DFT results

Calculations on C14 Laves phase MgZn2 with r²SCAN yield a minimum over directions of the phonon-limited resistivity ρ at room temperature (r2SCAN, with SOC correction if any) of 11.73 μΩ·cm.